Simulation summary

| formula | space group | functional | remark | net moment [μB/atom] |
|---|---|---|---|---|
| CuMoO3 | R-3m | r2SCAN+U+rVV10 | - | 0.00 |
| Cs2InBi | I41cd | r2SCAN+rVV10 | - | 0.00 |
| TbOsO4 | P2_1/c | r²SCAN | 4f moments left out | 0.00 |
| LiBaCuGeSe4 | I-4 | r2SCAN+rVV10 | - | 0.00 |
| La4Cr4O11 | P2/c | r2SCAN+U | - | 0.00 |
| TaCN3 | Pnma | r2SCAN+rVV10 | - | 0.00 |
| LiSrCl3 | Cmcm | r2SCAN0 | - | 0.00 |
| SrRhCu | Imma | r²SCAN | - | 0.00 |
| ZnV3O7 | Pnma | r2SCAN+U | - | 0.27 |
| La3ScO6 | R-3 | r²SCAN | - | 0.00 |
| Nb3P4 | R-3m | r2SCAN+rVV10 | - | 0.00 |
| CsFePO5 | P-1 | r2SCAN+U | - | 0.00 |
| CuScO3 | R3c | r2SCAN+U | - | 0.00 |
| MnTcO3 | R-3 | r2SCAN+U | - | 0.40 |
| KScIn2F6 | Fm-3m | r²SCAN | - | 0.00 |
| ZrVGe2 | Immm | r²SCAN | - | 0.00 |
| Mg4BAsSe4 | P3m1 | r2SCAN+rVV10 | - | 0.00 |
| Ni3TiO5 | P-3 | r2SCAN+U | - | 0.00 |
| HfMoRu | P2_1/m | r²SCAN | - | 0.00 |
| W2MoO7 | P-1 | r2SCAN+U+rVV10 | the magnetic order is undecided | 0.00 |
| Fe2BP | P2_1 | r²SCAN | - | 0.00 |
| Ca4Pd3RhF16 | P-1 | HSE06 | - | 0.00 |
| Cu3O4 | Pm-3n | r²SCAN | - | 0.00 |
| EuNi3N3 | R-3 | r2SCAN+rVV10 | the magnetic order is undecided | 0.52 |